DFT-r2SCAN run on EuO₇Si₂Y [C2, no. 5] finished: E above hull = 10 meV/atom, cohesion energy = 6.56 eV/atom, density = 4.64 g cm⁻³